DFT (r2SCAN) predicts that Si_P at the P core of the 30° Shockley partial dislocation in GaP (gallium(III) phosphide) (F-43m) (Burgers vector 1/6⟨112⟩, line along ⟨110⟩, glide plane (111), core structure: glide set, with its core atoms paired along the line, one defect per 15.4 Å of line) has a nearest-neighbor distance of Si at the dislocation core, charge state -1 of 2.32 Å, a net atomic charge of Si at the dislocation core from Löwdin population analysis, charge state -1 of 0.05 e, a lowest-energy site to core center distance (q = -1) of 0.8 Å and an excess Voronoi cell volume in the defect-free core at its preferred segregation site (charge state -1) of 1.3 %.
DFT (r2SCAN) predicts that Si on C's site at the C core of the basal 30° Shockley partial in SiC (P63mc) (4H polytype, Burgers vector 1/3⟨1-100⟩, line along ⟨11-20⟩, glide plane (0001), core structure: glide set, with its core atoms paired along the line, one defect per 12.3 Å of line) has a nearest-neighbour distance of Si in the bulk, charge state 0 of 2.15 Å, a Löwdin charge of Si in the bulk, charge state 0 of -0.21 e and a bulk defect relaxation volume (q = 0) of 15.7 Å^3.